{"compound": "Cu2NiSn", "space_group": "Amm2", "method": "LDA (VWN)", "density of states within about 0.2 eV of the Fermi energy [states/eV per atom]": 0.435}